Computed values

formula; symmetry; theory; result; experimental value
Nb3Se2; I4/mmm; r2SCAN meta-GGA; "density 7.15 g/cm³; energy above competing phases 18 meV/atom; cohesive energy 5.59 eV/atom; states at Fermi level 0.37 per eV per atom"; -
Ta5W11; Pm; r2SCAN meta-GGA; "density 18.50 g/cm³; energy above competing phases 26 meV/atom; cohesive energy 8.05 eV/atom; states at Fermi level 0.37 per eV per atom"; -
BaHgS2; Pmc21; r2SCAN meta-GGA; "density 5.87 g/cm³; energy above competing phases -31 meV/atom; cohesive energy 3.49 eV/atom"; density 5.92 g/cm³ (measured density)
LaInO; Cmcm; HSE06 hybrid DFT; "density 6.24 g/cm³; energy above competing phases 111 meV/atom"; -
CaMnC; P4/nmm; r2SCAN meta-GGA; "density 3.61 g/cm³; energy above competing phases 51 meV/atom; cohesive energy 4.41 eV/atom; states at Fermi level 0.24 per eV per atom"; -
Ce2Pt8B; Amm2; r2SCAN meta-GGA; "density 15.87 g/cm³; energy above competing phases -9 meV/atom; cohesive energy 6.30 eV/atom; states at Fermi level 0.73 per eV per atom"; -
Ca2YSe3; P-3m1; r2SCAN meta-GGA; "density 4.47 g/cm³; energy above competing phases 11 meV/atom; cohesive energy 4.85 eV/atom; states at Fermi level 0.23 per eV per atom"; -
strontium zirconate; Cmcm; r2SCAN+rVV10; "density 5.46 g/cm³; energy above competing phases 7 meV/atom; cohesive energy 6.94 eV/atom"; SrZrO3 (orthorhombic-I perovskite, Pnma): density 5.46 g/cm³ (298 K, theoretical density)
Hf2W3Re2; I4/mmm; r2SCAN meta-GGA; "density 18.11 g/cm³; energy above competing phases 115 meV/atom; cohesive energy 7.55 eV/atom; states at Fermi level 0.40 per eV per atom"; -
Y2BeO4; Pnma; r2SCAN meta-GGA; "density 4.58 g/cm³; energy above competing phases 26 meV/atom; cohesive energy 6.92 eV/atom"; -
Nb4Ru; C2/m; r2SCAN meta-GGA; "density 9.23 g/cm³; energy above competing phases 59 meV/atom; cohesive energy 6.55 eV/atom; states at Fermi level 0.71 per eV per atom"; -
InAlSb2; R3m; r2SCAN meta-GGA; "density 4.97 g/cm³; energy above competing phases 17 meV/atom; cohesive energy 3.01 eV/atom"; -
NbCuAl; Amm2; r2SCAN meta-GGA; "density 6.99 g/cm³; energy above competing phases 35 meV/atom; cohesive energy 4.97 eV/atom; states at Fermi level 0.47 per eV per atom"; -
LaCuGe2; Cmcm; r2SCAN meta-GGA; "density 7.18 g/cm³; energy above competing phases -16 meV/atom; cohesive energy 4.57 eV/atom; states at Fermi level 0.27 per eV per atom"; -
Ba2YAgO4; P4/mmm; r2SCAN meta-GGA; "density 5.51 g/cm³; energy above competing phases 64 meV/atom; cohesive energy 5.41 eV/atom"; -
Cd3BeS4; I-42m; r2SCAN+rVV10; "density 4.52 g/cm³; energy above competing phases 26 meV/atom; cohesive energy 3.38 eV/atom"; -
In2AsP; P-4m2; r2SCAN meta-GGA; "density 5.14 g/cm³; energy above competing phases 6 meV/atom; cohesive energy 3.14 eV/atom"; -
Ge5Te6; P-3m1; r2SCAN+rVV10; "density 6.26 g/cm³; energy above competing phases 28 meV/atom; cohesive energy 3.25 eV/atom; states at Fermi level 0.56 per eV per atom"; -
Cd5Te4Se; I-4; r2SCAN+rVV10; "density 5.75 g/cm³; energy above competing phases 5 meV/atom; cohesive energy 2.49 eV/atom"; -
fcc thorium; -; r2SCAN meta-GGA; "density 12.04 g/cm³; energy above competing phases -3 meV/atom; cohesive energy 5.94 eV/atom; states at Fermi level 1.16 per eV per atom"; density 11.724 g/cm³ (α, fcc, 298 K, X-ray diffraction), cohesive energy 6.2 eV per atom (atomisation enthalpy)
CaMg3GeN4; Cm; r2SCAN meta-GGA; "density 3.49 g/cm³; energy above competing phases 47 meV/atom; cohesive energy 4.22 eV/atom"; -
B2 MnHg; -; revTPSS; "density 12.40 g/cm³; states at Fermi level 0.52 per eV per atom"; -
In2S; R-3m; r2SCAN+rVV10; "density 5.89 g/cm³; energy above competing phases 84 meV/atom; cohesive energy 3.18 eV/atom; states at Fermi level 0.29 per eV per atom"; In2S (phase not stated): density 5.87 g/cm³
Tm4NiAl; F-43m; r2SCAN meta-GGA; "density 8.98 g/cm³; energy above competing phases -14 meV/atom; states at Fermi level 0.91 per eV per atom"; -